Computed values

Within r²SCAN, Y-doped monoclinic Hf0.75Zr0.25O2 (P21/c) with Y on 12.5% of cation sites and charge-compensating vacancies on 3.12% of O sites (fully relaxed Hf21Zr7Y4O62 supercell, one special quasi-random structure) (remark: not checked against measurements) is found to have an E − E_Pca2_1 of -31.6 meV per formula unit. the reaction MoCp(CO)2(NO)* → Mo(cyclo[CCHCHCHCH])(CO)2(NO)* + H* on Mo(110) precovered with 6.8 O per nm² (supercell area of 1.75 nm²) was studied in optB88-vdW//rev-vdW-DF2 (remark: the same calculation in rev-vdW-DF2 missed its lab check on clean surfaces' barriers; the barrier may be too high, as the path starts above the reactants' lowest state), where its apparent activation barrier, referenced to the gas-phase reactant equals -3.37 eV and its transition-state destabilization relative to the clean surface, both energies referenced to the gas (positive = less stable) equals 0.55 eV. A potassium–carbon defect pair (K_i–C_Si) in alpha-quartz SiO2 (most stable geometry for each charge state) was studied in HSE (remark: not checked against measurements), where its charge-state transition level (+/0) referenced to the VBM equals 5.09 eV. Within r2SCAN+rVV10 on rev-vdW-DF2 geometries, an ordered monolayer of the phosphonic acid C6H7O3P (R-PO(OH)2 → RPO3H* + ½ H2, R = phenyl) on clean Cu(110) (3.72 molecules/nm², 1 per cell) (remark: not checked against measurements) is found to have a work function of the surface without the monolayer of 4.55 eV. An ordered monolayer of the phosphonic acid C6H7O3P (R-PO(OH)2 → RPO3H* + ½ H2, R = phenyl) on clean Ta(110) was studied in optB88-vdW on rev-vdW-DF2 geometries (remark: this kind of calculation missed its lab check; at one density or more, a proton has passed between the heads, so the equation gives their average form; at one density or more, a ring has leant over, and binds through its carbons), where its surface density that minimises the energy per adsorbed molecule (3.72, 4.35 and 5.21 compared) equals 3.72 molecules/nm². Within PBEsol at r2SCAN's lattice, N on O's site next to Y on Hf's site in HfO2 (space group Pca21) (charge +1, at a 3-fold site of O, C1 symmetry) is found to have a d(N–O) at the defect of 1.371 Å. an O vacancy with added N near the interface of monoclinic HfO2(001) on amorphous SiO2 (5.9 Å into the monoclinic HfO2 from interface 1) was studied in HSE (remark: one site in one model; a nearby site is lower; a lower state of another sort isn't counted; this method missed its lab check), where its CTL (+5/+4) relative to the m-HfO2 VBM equals 0.48 eV. The reaction Ga-O + H2S → Ga-SH + H-O of one molecule with one Ga-O bond in amorphous-phase Ga2O3 (representative scissile bond of 1.85 Å, attacked Ga center 5-fold coordinated by O, departing O 2-fold by Ga with a bond angle of 126°) was studied in r2SCAN+rVV10 (remark: a learned potential made the glass; the attacked bond doesn't fully break), where its computed E_LUMO − E_HOMO at Γ for the TS cell equals 2.33 eV and its computed product-state energy gap of the cell at the Gamma point equals 2.21 eV. The band of the symmetric Si-H stretch of SiH2 bonded to Cl and Si (one mode per cell) at the reacting site after the step SiH2Cl2(g) → SiH2Cl* + Cl* (at an adatom and the nearest rest atom (bare Si and bare Si)) on clean Si(111)-2 × 2 bearing adatoms (1.5 nm² surface cell) was studied in GGA-PBEsol (remark: not checked against measurements; the product may have lower forms), where its infrared intensity per cell for polarization perpendicular to the surface equals 5.3 km/mol. Within r²SCAN, an O atom (bonded to 2 In and 2 Ga; 3.02 Å from the defect) at an O vacancy with one H 4.0 Å away (charge -1; as H on metal; the missing O was bonded to 2 In and 2 Zn; the metals nearest to the vacant site are Ga at 1.6 Å, In at 1.6 Å, Zn at 2.1 Å, Ga at 3.2 Å and Zn at 3.4 Å) in amorphous 3:1:1 indium-gallium-zinc oxide (remark: such values missed their lab check; a learned potential made the glass; it may ionize in a larger cell; metals trap two of the electrons, and in HSE06 such forms are almost never as stable as charge +1) is found to have a ¹⁷O quadrupole coupling constant (C_Q) of 3.55 MHz and a quadrupolar asymmetry of 0.79. The reaction SiH3* → SiH2* + H* (decomposition of an adsorbed fragment; the group's H moves to a surface C atom that is two bonds from its site) at two neighbouring top atoms (C-SiH3 and bare C) on otherwise H-covered diamond(111) (0.88 nm² cell) was studied in RPBE//r2SCAN+rVV10 (remark: r2SCAN+rVV10 missed its lab check on barriers), where its activation energy E_a equals 0.47 eV and its ΔE‡_rev equals 0.87 eV. A tantalum–silicon defect pair (Ta_Zr–Si_Zr) in baddeleyite (ZrO2) (charge +1, atom: Ta with 7 O at 1.95 to 2.24 Å, part of the defect) was studied in r²SCAN, where its ground-state Bader charge of Ta equals 2.94 e. Mo on In's site in bixbyite In2O3 (space group Ia-3) (charge +2, spin 1/2, on the In site with 6 O at a mean 2.19 Å, about C2 symmetry, nucleus: In with 6 O at 2.14 to 2.42 Å, 3.43 Å from the atom with the most spin, mean of 2 alike) was studied in DD-PBE0 on HSE06 geometries, where its C_Q(¹¹⁵In) equals 216 MHz and its Voronoi spin population of the atom equals 0.003 electrons. gaseous Se(SH)2 (name: bis(sulfanyl)selenium) was studied in G0W0@ωB97X-D3(BJ)//ωB97X-D3(BJ), where its binding energy of occupied level 7, counted from the highest, with levels of like energy grouped equals 15.2 eV. An O atom (bonded to 1 In, 2 Ga and 1 Zn; 3.58 Å from the defect) at interstitial H (charge +1; as a hydroxyl; nearest metals Ga at 2.5 Å, Ga at 2.5 Å, Ga at 3.3 Å, Zn at 3.4 Å and Ga at 3.5 Å) in amorphous In-Ga-Zn oxide (In:Ga:Zn = 1:3:2) was studied in r²SCAN (remark: such values missed their lab check; a learned potential made the glass), where its ¹⁷O quadrupole coupling constant (C_Q) equals 3.00 MHz and its quadrupolar asymmetry equals 0.40. Mg on Si's site next to interstitial O in 4H-SiC (space group P63mc) (4H polytype, charge +1, spin 1/2, on the quasi-cubic site of Si, about C1 symmetry, nucleus: O with 1 C at 1.31 Å, 1 Si at 1.70 Å and 1 Mg at 1.99 Å, part of the defect, 2.96 Å from the atom with the most spin) was studied in DD-PBE0 on HSE06 geometries (remark: rough, as it's sensitive to the k-mesh), where its ¹⁷O Fermi contact term equals -0.72 MHz and its A_dip(¹⁷O) (A∥ = A_iso + 2A_dip) equals -1.11 MHz. I trapped at a vacancy in W (space group Pm-3n) (the lowest of the inequivalent W sites, I next to 14 W) was studied in r2SCAN+rVV10 on rescaled r2SCAN geometries (remark: not checked against measurements; the small cell strains the interstitial, raising its energy), where its binding energy of interstitial iodine to the vacancy excluding ZPE (positive for attraction) equals 10.96 eV and its energy released when the vacancy captures an interstitial I atom (positive if exothermic, with r²SCAN zero-point correction) equals 10.98 eV. the ligand-exchange pathway from RuCl4 + Si2H6 to RuHCl3 + SiH3SiH2Cl in the gas phase was studied in transition-state theory with Eckart tunneling on PW6B95-D3(BJ)//ωB97X-D3(BJ) (ωB97X-V for some structures) (remark: not checked against measurements; a ground state's spin is unsure; a lower saddle may exist), where its log10 k at 100 °C (high-pressure limit, k in cm³ molecule⁻¹ s⁻¹) equals -21.3, its log10 k at 200 °C (high-pressure limit, k in cm³ molecule⁻¹ s⁻¹) equals -19.8, its log10 k at 300 °C (high-pressure limit, k in cm³ molecule⁻¹ s⁻¹) equals -18.7 and its log10 k at 400 °C (high-pressure limit, k in cm³ molecule⁻¹ s⁻¹) equals -18.0. Within HISS, calcium replacing tin (Ca_Sn) in rutile SnO2 (M_tot = 1 μ_B at q = -1, M_tot = 0 μ_B at q = -2) (remark: from an extrapolated curve; such barriers missed their lab check, and real ones can be far lower) is found to have a classical hole trapping barrier from configuration-coordinate potential energy curves, defect charge -2 before capture of 0.05 eV. W(CO)6 adsorbate on the unpassivated Ta-terminated θ-TaN(0001) surface (1.12 intact molecules per nm²) was studied in r2SCAN+rVV10 (remark: the surface is metastable, as it has a lower form), where its net charge of the adsorbed species by Bader partitioning equals -5.60 e and its Φ(with adsorbate) − Φ(without adsorbate) equals 0.00 eV. Within ωB97M-V//r2SCAN+rVV10, the reaction Al* + F* + NH3(g) → Al(NH2)* + HF(g) at the added Al atom (originally bonded to 5 F) on α-AlF3(01-12) with one added AlF3 unit (1.92 nm² cell) (remark: not checked against measurements) is found to have a reaction energy of the ligand's uptake of 0.31 eV. An O atom (bonded to 3 In and 1 Zn; 2.79 Å from the defect) at an O vacancy with one H 2.4 Å away (charge -1; as H on metal; the missing O was bonded to 1 In, 1 Ga and 2 Zn; the metals nearest to the vacant site are In at 1.7 Å, In at 1.9 Å, Ga at 2.5 Å, In at 2.5 Å and In at 3.4 Å) in amorphous In-Ga-Zn oxide (In:Ga:Zn = 3:2:1) was studied in r²SCAN (remark: such values missed their lab check; a learned potential made the glass; it may ionize in a larger cell; metals trap two of the electrons, and in HSE06 such forms are almost never as stable as charge +1), where its ¹⁷O quadrupole coupling constant (C_Q) equals -2.08 MHz and its quadrupolar asymmetry equals 0.78. the aqueous oxidation of the Ge-Si bond of Ge(OH)-Si at a corner of a ten-atom cage cut from silicon and capped with H, as on a (111) face, with Si elsewhere (a cluster model of SiGe) by peracetic acid (3 more waters included explicitly, 1 mol dm⁻³ etchant, oxidation proceeds stepwise) was studied in LC-ωPBE-D3(BJ)/SMD//B3LYP-D4 (remark: this method missed its lab check; ωB97M-V's barriers for Ge and SiGe are far above those from measured etch rates), where its ΔG‡ at 25 °C (maximum rise in G from the reactants or any prior minimum) equals 98.9 kJ mol⁻¹ and its log10 of the pseudo-first-order Eyring rate constant per bond in s⁻¹ at 25 °C and 1 mol/L etchant equals -4.5. Within HSE, the Ni adatom at the S surface of suspended single-layer Janus 2H-MoSSe (remark: such sites, shapes and spins missed their lab check) is found to have a M_tot (spin only, q = +1) of 1 μB, a d(Ni–S) to the nearest neighbour at q = +1 of 2.25 Å, a vertical height of Ni above the outermost atomic layer of the monolayer, charge state +1 of 1.22 Å, a net atomic charge of Ni from Bader analysis, charge state +1 of 0.64 e, a M_tot (spin only, q = 0) of 0.0 μB and a d(Ni–S) to the nearest neighbour at q = 0 of 2.12 Å. Within r²SCAN, Ga on Hf's site next to a vacancy of O in HfZrO4 (space group Pc) (on the O site with 2 Hf + 1 Zr neighbours at a mean 2.11 Å, net spin 0 μB at charge +1 and 1 μB at charge 0, in a metastable form at charge +1) (remark: one charge is never the lowest (negative U); this method missed its lab check) is found to have a charge-state transition level (+/0) referenced to the VBM of 3.24 eV and a charge-state transition level (+/0) under the CBM of 1.23 eV. The band of the Mo-F stretch of F bonded to Mo (one mode per cell) at the reacting site after the step O-H* + (O)2MoF4* → (O)3MoF3* + HF (earlier: MoF6 binds at O-H and loses F as HF, then the grafted group loses F as HF to another O-H) on OH-terminated α-Al2O3(0001) with 15.3 bridging OH nm⁻² (1.4 nm² surface cell) was studied in rev-vdW-DF2 (remark: such values missed their lab check in r2SCAN+rVV10; the product may have lower forms; less sure, as it couples to atoms that were held), where its harm. freq. equals 639 cm⁻¹. Within HSE06 + transition-state theory with a kT/h prefactor, a threefold-coordinated Ge with two Si and one Ge neighbours and an unpaired dangling bond, near SiO2 on relaxed Si0.5Ge0.5(001) (1.4 Å into the Si0.5Ge0.5 from interface 1, total charge 0, reaction: Ge-F + H2O → Ge-OH + HF) (remark: one path at one site in one model; not checked against measurements) is found to have a log10(k_f/s⁻¹) with zero-point energy correction at 125 °C of -0.1, a log10(k_f/s⁻¹) with zero-point energy correction at 400 °C of 5.4, a base-10 logarithm of the reverse rate constant (s⁻¹) including zero-point energy at 125 °C of 1.8 and a base-10 logarithm of the reverse rate constant (s⁻¹) including zero-point energy at 400 °C of 6.5. Within HSE, an O vacancy near the interface of Al2O3 on Si(001) (6.7 Å into the amorphous Al2O3 from interface 1, the upper (001) face of Si against Al2O3, total charge +1, reaction: H in the O vacancy → the vacancy + H on a nearby anion) (remark: one path at one site in one model; not checked against measurements) is found to have a forward reaction barrier of 2.31 eV, an activation energy for the reverse reaction, E_a,r of 0.35 eV and a ΔE = E_final − E_initial of 1.96 eV. The band of the rock of SiH3 bonded to Ge (2 modes per cell) at the reacting site after the step SiH4(g) → SiH3* + H* (at the two atoms of one dimer (bare Ge and bare Ge)) on otherwise Cl-terminated Ge(001)-2×1 (2.6 nm² surface cell) was studied in r2SCAN+rVV10 (remark: not checked against measurements; the product may have lower forms), where its infrared intensity per cell for polarization perpendicular to the surface equals 0.9 km/mol. Within harmonic transition-state theory on r2SCAN+rVV10//rev-vdW-DF2, CH3C(C)O* → CH3CC* + O* (MnP-type RhSi(011), b < a < c, Si-terminated, precovered with 15.2 Si nm⁻²) (supercell area of 1.58 nm²) (remark: the same calculation in rev-vdW-DF2 missed its lab check on clean surfaces' barriers; the barrier may be too high, as the path starts above the reactants' lowest state; the surface itself rearranges) is found to have a log10 of the reverse rate constant in s⁻¹ at 300 °C, per site at unit coverages of -3.7. Within r²SCAN, an O atom (bonded to 1 Ga and 2 Zn; 2.36 Å from the defect) at interstitial H (charge -1; as a hydroxyl; nearest metals Zn at 2.4 Å, Zn at 2.4 Å, Zn at 2.6 Å, Zn at 2.7 Å and Zn at 3.2 Å) in amorphous Ga-Zn-O with Ga:Zn = 1:1 (remark: such values missed their lab check; a learned potential made the glass; metals trap two of the electrons; includes a lasting rearrangement of the glass) is found to have a ¹⁷O quadrupole coupling constant (C_Q) of 4.57 MHz and a quadrupolar asymmetry of 0.64. K on Ca's site in CaF2 (space group Fm-3m) was studied in r2SCAN with HSE06 band edges + a polaron self-interaction correction (remark: such peaks were too low in GaN; this method missed its lab check on levels), where its luminescence peak if a centre of charge 0 captures an electron radiatively equals 4.21 eV.